DFT results

OFR2 gives Hf₃NbNi₂ (Fmm2) an enthalpy of formation of -0.31 eV/atom. PBEsol gives NiAgO₂ (P2/m) an enthalpy of formation of -0.58 eV/atom.